Computed values

## Fe2VO3F3 (P1, triclinic)
r2SCAN+U results
mean atomic volume: 10.8 Å³ per atom

## niobium molybdenum oxide NbMoO4 (P21, monoclinic)
r2SCAN results
mean atomic volume: 11.4 Å³ per atom